Compound & System & Method & Remark & Impurity segregation energy with respect to the substitutional position in bulk Cu (negative = attractive) [eV] \\
\hline
Sb at the Σ13 symmetric tilt grain boundary of fcc Cu with boundary plane (320) and tilt axis [001] & substituting for Cu 1.3 Å from the boundary plane, one solute atom per 0.69 nm² & r²SCAN & this method missed its lab check & -0.38 \\